Ca7O2Sb2Si [I4/mmm, no. 139] by r2SCAN+rVV10 => heat of formation -1.80 eV per atom
BaCo2O4 [Ima2, no. 46] by PBE+U => heat of formation -1.74 eV per atom
FeLiSe2 [Pc, no. 7] by DFT (r2SCAN) => heat of formation -0.66 eV per atom
BaKPb6 [P-6m2, no. 187], spin-unpolarized by r2SCAN+rVV10 => heat of formation -0.34 eV per atom